{"formula": "orthorhombic AlZrHf2", "sg": "#25", "case": "under biaxial strain of -1.6% in the (010) plane", "xc": "DFT (PBE)", "atomic volume [A^3/atom]": 20.8}
{"formula": "rhombohedral PbHgRh2Li4", "sg": "#160", "xc": "DFT (PBE)", "remark": "doubtful: it includes the strain energy of another functional's geometry", "formation enthalpy [eV atom⁻¹]": -0.26}
{"formula": "tetragonal NiPtZr2", "sg": "#123", "xc": "DFT (r2SCAN)", "remark": "doubtful: it includes the strain energy of another functional's geometry", "formation enthalpy [eV atom⁻¹]": -0.66}
{"formula": "half-Heusler TiCoSb", "sg": "F-43m", "case": "-1.2% biaxial strain in the (111) plane", "xc": "GW (G0W0@PBE)", "calculated bandgap [eV]": 1.38}